We ran DFT (r2SCAN) on Sr2MgAu in Amm2 and found that its field gradient Vzz (Mg) is 1.15 ×10²¹ V/m², its field gradient's asymmetry (Mg) is 0.82, its quadrupole coupling size (Mg) is 5.51 MHz and its highest NQR line (Mg) is 1.50 MHz.
We ran r2SCAN+U on barium chromium fluoride (BaCrF4) in C2/m and found that its field gradient Vzz (Ba) is 2.48 ×10²¹ V/m², its field gradient's asymmetry (Ba) is 0.34, its quadrupole coupling size (Ba) is 14.1 MHz, its highest NQR line (Ba) is 7.20 MHz, its field gradient Vzz (Cr) is 2.85 ×10²¹ V/m² and its field gradient's asymmetry (Cr) is 0.51.
When TiNa2O2F in C2/m is calculated with r2SCAN+U, the field gradient Vzz (Ti) is -4.02 ×10²¹ V/m², the field gradient's asymmetry (Ti) is 0.98, the quadrupole coupling size (Ti) is 24.0 MHz, the highest NQR line (Ti) is 4.61 MHz, the field gradient Vzz (F) is 0.72 ×10²¹ V/m² and the field gradient's asymmetry (F) is 0.33.
We ran DFT (r2SCAN) on Ta4VRu3 intermetallic in P4/mmm and found that its field gradient Vzz (Ta) is 1.41 ×10²¹ V/m², its field gradient's asymmetry (Ta) is 0.73, its quadrupole coupling size (Ta) is 108 MHz, its highest NQR line (Ta) is 21.9 MHz, its field gradient Vzz (V) is -0.32 ×10²¹ V/m² and its field gradient's asymmetry (V) is 0.00.